Within GGA-PBEsol, Ti2CrN3 (P-3m1) is found to have a N(E) within ~0.4 eV of EF of 0.480 states/eV per atom, a spin polarisation of the electronic states near the Fermi level of 9.50 % and a largest local magnetic moment (spin contribution) of 2.037 μB.